crystal & symmetry & case & experiment & theory & remark & result \\
\hline
Al2SeS & R3m & - & - & LDA & - & calculated bandgap energy 1.2 eV \\
PbMgSe2 & P3m1 & - & - & LDA & - & calculated direct gap Eg,dir 1.274 eV \\
ordered Hf0.75Ti0.25S2 & P2/m & +1.5% biaxial strain in the (001) plane & - & PBE+D3(BJ) & - & reciprocal of the direction-averaged inverse hole effective mass 0.606 m0; total energy per atom referenced to zero strain 4.596 meV per atom; avg. in-plane stress (+ = tension) 2.442 GPa \\
GeSc2Se2Te2 & Imm2 & - & - & LDA & - & enthalpy of formation -1.0 eV/atom \\
ZnSiO3 & Pnma & - & - & PBEsol & - & calculated bandgap energy 3.7 eV \\
HfSSe & - & sheet, +1.6% biaxial strain in its plane & - & PBE & - & E_vac − E_VBM 6.0 eV \\
CuZr & Cm & +0.75% biaxial strain in the (001) plane & - & MACE-MPA-0 (machine-learned potential) & - & V/N 18 Å3/atom \\
ordered Sn0.5Ge0.5S & P4/mmm & - & - & PBEsol & - & V/N 21 Å3/atom \\
layered hexagonal ScN & - & - & ScN (Fm-3m): band gap 0.9 eV & PBEsol & - & calculated bandgap energy 0.3 eV \\
Ge4HfSnO8 & P2/m & - & - & SCAN & - & me* 0.61 m0 \\
4H-Si & - & - & Si (phase not stated): electron mass 0.19 m_e (smallest effective mass) & PBEsol & - & me* 0.30 m0 \\
AgFeVF6 & P42nm & - & - & PBE+U & - & maximum local spin moment 3.790 μ_B \\
ordered Sn0.75Si0.25O2 & Cmmm & +2% biaxial strain in the (100) plane & - & PBE0@PBE & - & calculated direct gap Eg,dir 3.207 eV \\
GaAlS3 & C2/m & - & - & MACE-MPA-0+D3(BJ) (machine-learned potential) & - & V/N 19 Å3/atom \\
TiMo2SnS8 & C2/m & +0.75% uniaxial strain along [100] & - & r2SCAN & - & calculated bandgap energy 0.0 eV \\
ordered CdS0.25Se0.5Te0.25 & P3m1 & - & - & SevenNet-0 (machine-learned potential) & - & isotropic shear modulus μ (Hill approximation) 11.39 GPa; Hill Young's modulus EH 31.30 GPa; single-crystal elastic constant C11 56.43 GPa; single-crystal elastic constant C12 35.44 GPa; single-crystal elastic constant C13 31.64 GPa; single-crystal elastic constant C33 65.04 GPa \\
In3AlO6 & Cm & - & - & MACE-MPA-0 (machine-learned potential) & without LO-TO splitting & highest-frequency Γ mode without LO–TO splitting 669 cm^-1 \\
Zr3TiO6Se2 & Pm & - & - & HSE06 & - & calculated bandgap energy 1.9 eV \\
RuCrN2 & P3m1 & on the lattice of RuWN2 & - & LDA & doubtful & mean magnitude of the group velocity on the Fermi surface 2.345 10⁵ m/s \\
GeSi3 & Fmm2 & - & - & PBE & - & V/N 22 Å3/atom \\
Ca2AsH & P-6m2 & at 6 GPa & - & optB88-vdW & - & reciprocal of the direction-averaged inverse hole effective mass 1.039 m0 \\
YLuSc2O6 & I-42m & - & - & PBE & - & ρ_calc 5.994 g/cm3; mean nearest-neighbor separation 2.105 Å; lattice parameter a 5.613 Å; c 7.910 Å; average Sc-site bond length (6 nearest neighbors) 2.063 Å \\
BP & P63/mmc & - & - & rVV10 & doubtful & frequency of the lowest Γ-point optical mode (negative values denote imaginary frequencies) 39.99 cm^-1 \\
NiCu8Sn3 & I-4m2 & - & - & PBE & - & calculated bandgap energy 0.0 eV \\